Calculated properties

compound & symmetry & case & method & Ta–neighbour distance averaged over the 6 closest atoms [Å] & Nb–neighbour distance averaged over the 6 closest atoms [Å] \\
\hline
TaNbSe$_{2}$S$_{2}$ & Cm & superlattice, 1/1 stacking & r²SCAN+D3(BJ) & 2.528 & 2.535 \\